* orthorhombic Nd$_{3}$Ag$_{4}$Sn$_{4}$ (Immm, No. 71): r²SCAN reflectance at 450 nm 51 %, reflectance at 550 nm 48 %, reflectance at 633 nm 47 %, reflectance at 650 nm 47 %